NbPt2(110) surface (space group No. 71), 4.6 Å film | HISS (remark: doubtful: it includes the strain energy of another functional's geometry) | surface energy: 2.01 J m-2
Hf2TlC (space group P63/mmc), (10-10) surface, 8.6 Å film | PET-OMAD-S (machine-learned potential) | surface energy: 2.16 J m-2
Co4Ga3Ge (space group P4/mmm), (110) surface, 6.0 Å film | HSE12 (remark: doubtful: it includes the strain energy of another functional's geometry) | surface energy: 0.53 J m-2
NbWAl6(010) surface (space group No. 12), 5.8 Å film | r2SCAN | surface energy: 2.00 J m-2
CaZnP (space group C2/m), (001) surface, 18.8 Å film | r2SCAN-L (remark: doubtful: it includes the strain energy of another functional's geometry) | surface energy: 0.56 J m-2
SrMg2As2(10-11) surface (space group No. 164), 13.5 Å film | rSCAN (remark: doubtful: it includes the strain energy of another functional's geometry) | surface energy: 0.55 J m-2
Mg5LaAg4 (space group P4/mmm), (110) surface, 9.3 Å film | PET-MAD-S 1.6 (machine-learned potential) | surface energy: 0.87 J m-2
YbRu2Ge2(100) surface (space group No. 139), 10.5 Å film | PBEsol | surface energy: 1.96 J m-2